{"compound": "4H-silicon carbide", "space_group": "P63mc, no. 186", "system": "Rh_i defect, 4H polytype, charge +1, spin 1, about C3v symmetry, nucleus: Si with 4 C at 1.79 to 2.04 Å and 1 Rh at 2.17 Å, 2.17 Å from the atom with the most spin, mean of 3 alike", "method": "HSE06 hybrid DFT", "remark": "the ground state is unsure; the isotropic part lacks core polarization", "Fermi-contact hyperfine coupling a for silicon-29 [MHz]": 2.35, "anisotropic HF interaction constant b for ²⁹Si (defined by A∥ = a + 2b) [MHz]": 2.22}
{"compound": "silicon (Si)", "system": "Pt_Si-Se_Si complex, charge +1, spin 1/2, about C1 symmetry, nucleus: Si with 4 Si at 2.35 to 2.38 Å, 3.85 Å from the atom with the most spin", "method": "PBEsol on HSE06 geometries", "remark": "sensitive to the k-mesh; rough, as it's sensitive to the k-mesh; the isotropic part lacks core polarization", "Fermi-contact hyperfine coupling a for silicon-29 [MHz]": -16.5, "anisotropic HF interaction constant b for ²⁹Si (defined by A∥ = a + 2b) [MHz]": -2.83}